| Crystal | Space group | System | Theory | Thermoelectric power for 10¹⁹ electrons/cm³ at 600 K in the DOS scattering model [uV/K] | Thermoelectric power for 10¹⁹ holes/cm³ at 600 K in the DOS scattering model [uV/K] |
|---|---|---|---|---|---|
| SbSiTe3 | R-3 | temperature: 600, bands: hse06, doping: 19 | Boltzmann transport with scattering in proportion to the density of states (r2SCAN's bands fitted to HSE06's, with spin-orbit coupling) | -118 | 295 |
| Cu₂CdSiTe₂Se₂ | No. 42 | temperature: 600, bands: hse06, doping: 19 | Boltzmann transport with scattering in proportion to the density of states (r2SCAN's bands fitted to HSE06's, with spin-orbit coupling) | -165 | 243 |